DFT results

When the reaction SiH3Cl(g) → SiH2Cl* + H* (dissociative adsorption; SiH2Cl goes to the Si rest atom and H to the Si adatom) at an adatom and the nearest rest atom (bare Si and bare Si) on clean Si(111)-2×2 with adatoms (cell area 1.54 nm²) is calculated with transition-state theory on rev-vdW-DF2//r2SCAN+rVV10 (remark: r2SCAN+rVV10 missed its lab check on barriers), the common logarithm of the rate coefficient in s⁻¹ for reaction from the adsorbed state at T = 800 °C is 9.0 and the common logarithm of the rate coefficient in s⁻¹ for reaction from the adsorbed state at T = 1000 °C is 9.3.